Crystal & Symmetry & Functional & Remark & ΔE$_{mix}$ vs. R$\bar{3}$m Rb$_2$SrSe$_2$O$_8$ and R$\bar{3}$m Cs$_2$SrSe$_2$O$_8$ [meV per atom] \\
\hline
rhombohedral CsRbSrSe$_2$O$_8$ & #160 & MS1 & doubtful: the cell and its end members may not have kept one structure & 3.163 \\